formula, method, remark, result
P-42m AgIn5Se8(001) on Pm-3m RbMnF3(100), r2SCAN+rVV10, -, work of separation 0.473 J/m²; shortest interatomic distance across the interface 2.43 angstrom; interfacial dipole -0.159 eV
I4/mmm WSi2(110) on F-43m ZnSe(110), r2SCAN+rVV10, this method failed a lab check: work of separation, work of separation 1.08 J/m²
Fm-3m Ag(111) grown on R3m MoS2(0001), r2SCAN+rVV10, this method failed a lab check: work of separation, work of separation 0.730 J/m²
Fm-3m NiSi2(110) grown on I4/mmm Ba2HfS4(001), r2SCAN+rVV10, this method failed a lab check: work of separation, work of separation 0.581 J/m²
Pnma NiSi(111) grown on Fm-3m ThGe(100), r2SCAN+rVV10, -, work of separation 2.76 J/m²; shortest interatomic distance across the interface 2.33 angstrom; contact potential 0.624 eV
"P63/mmc MoTe2(0001) grown on P42/mnm TiO2(100), fit 2", r2SCAN+rVV10, -, work of separation 0.301 J/m²; shortest interatomic distance across the interface 3.30 angstrom; interfacial dipole -0.614 eV
F-43m CdSe(110) grown on Pnnm RuSb2(010), r2SCAN+rVV10, -, work of separation 0.947 J/m²; shortest interatomic distance across the interface 2.71 angstrom; interfacial dipole 0.136 eV
Fm-3m Li2Te(110) grown on Pnma CaSnO3(001), r2SCAN+rVV10, -, work of separation 1.04 J/m²; shortest interatomic distance across the interface 1.82 angstrom; interfacial dipole -0.000257 eV